crystal, space group, case, method, remark, result
GaAl₂B₂N₅, Cm, -, r²SCAN+D3(BJ), doubtful: it includes the strain energy of another functional's geometry, heat of formation -1.08 eV atom⁻¹
YCo₃B₂, P6/mmm, at 20 GPa, DFT (LDA), -, lowest optical-branch frequency at the BZ center (negative for an imaginary mode) 181.8 cm-1
Pd2AuSn2, P-3m1, -, DFT-r2SCAN, -, lowest optical-branch frequency at the BZ center (negative for an imaginary mode) 64.88 cm-1
Ba₄CuAg₇, Fmm2, -, DFT-PBEsol, -, heat of formation -0.20 eV atom⁻¹